Task: estimate the r2SCAN+rVV10 result for orthorhombic ZnLaRbTe3 in Cmcm.
Answer: quadrupole coupling size (La) 20.3 MHz, highest NQR line (La) 4.34 MHz, field gradient Vzz (Zn) -3.42 ×10²¹ V/m², field gradient's asymmetry (Zn) 0.36, quadrupole coupling size (Zn) 10.1 MHz and highest NQR line (Zn) 2.95 MHz